Compound & Space group & System & Theory & Remark & Density of states within about 0.2 eV of the Fermi level [states/eV per atom] \\
\hline
PdPtSn$_{8}$ & C222, #21 & +3% uniaxial strain along [100], other dimensions held & GGA-PBE & doubtful & 0.441 \\